Calculated properties

1. GaNi2Ca [P63/mmc, #194]: r²SCAN+rVV10 near-Fermi-level density of states (DOS, window half-width ≈ 0.2 eV) 0.568 states/eV per atom
2. GaIrHfMg [F-43m, #216]: SevenNet-l3i5 (machine-learned potential) VRH shear modulus G 17.89 GPa, E_Hill 51.32 GPa, elastic modulus C11 138.5 GPa, elastic modulus C12 125.7 GPa, elastic modulus C44 34.50 GPa, VRH Poisson's ratio 0.434
3. Ga5N2P3 [Imm2, #44]: r²SCAN+SOC computed band-gap energy 0.41 eV
4. In4Sn [C2/m]: r2SCAN lattice constant a 5.606 Å, unit-cell edge length b 3.463 Å, unit cell dimension c 13.69 Å, mass per unit volume 7.225 g/cm³, average distance from each atom to its closest neighbor 3.281 Å, mean Sn–neighbor distance (12 nearest neighbors) 3.364 Å